Simulation summary

At the r2SCAN+rVV10 level, the reaction HfCp(NMe2)3 → C11H22HfN3* + H* (by C-H scission; HfCp(NMe2)3 = (cyclopentadienyl)tris(dimethylamido)hafnium) at a full inhibitor layer of isopropanol (bound by iPrOH → C3H7O* + ½ H2; 3.4 per nm²) on bare Cu(111) (1.48 nm² cell) (remark: the inhibitors move aside, over an unknown barrier) shows a reacting C-H distance at the transition state of 2.01 angstrom, a reacting H-Cu distance at the transition state of 3.12 angstrom and a reacting C-Cu distance at the transition state of 4.04 angstrom.
At the transition-state theory on r2SCAN+rVV10 level, the reaction HfCl4 → HfCl3* + Cl* at a full inhibitor layer of methanethiol (bound by MeSH + OH* → CH3S* + H2O; 3.3 per nm²), less one molecule per cell, on a-HfO2 with an OH site density of 6.7 sites/nm² (1.19 nm² cell, gas at 10 Pa) (remark: not checked against measurements; one patch of a glass that a learned potential made; with estimated vibrations) shows a log10 of the prefactor of the reaction from the adsorbed state in s⁻¹ at 250 °C of 12.3 and a lg(k/s⁻¹) for the reaction starting from the adsorbed state, 250 °C of 5.0.
At the transition-state theory on HSE06-D3(BJ)//r2SCAN+rVV10 level, the reaction O-H* + MoO2Cl2 → O-MoO2Cl* + HCl at a full inhibitor layer of trimethoxy(propyl)silane (bound by Si(nPr)(OMe)3 + H* → SiC5H13O2* + CH4O; 2.0 per nm²) on a-WO3 surface (4.1 OH nm⁻²) representing the native oxide of tungsten (1.46 nm² cell, gas at 10 Pa) (remark: not checked against measurements; a product has no bond to the surface, and might desorb; a surface atom is drawn up, over an unknown barrier; from a constrained structure, not a true saddle; one patch of a glass that a learned potential made; with estimated vibrations) shows a log10 of the back-reaction rate constant in s⁻¹ at 400 °C of 10.4.
According to optB88-vdW//r2SCAN+rVV10, the reaction [C3H4F3S]* + Ru(EtCp)2 → EtCp* + [C3H4F3S]Ru(EtCp) (Ru(EtCp)2 = bis(ethylcyclopentadienyl)ruthenium) at a full inhibitor layer of CF3C2H4SH (bound by CF3C2H4SH → C3H4SF3* + ½ H2; 5.7 per nm²) on Ru(0001) (clean surface) (1.57 nm² cell) (remark: not checked against measurements; an inhibitor lifts off the surface, over an unknown barrier; includes a rearrangement of the surface; its electronic state is in doubt; the top may be a constrained point on the way into the layer) has an energy of the transition state with respect to the separated reactants of 6.66 eV.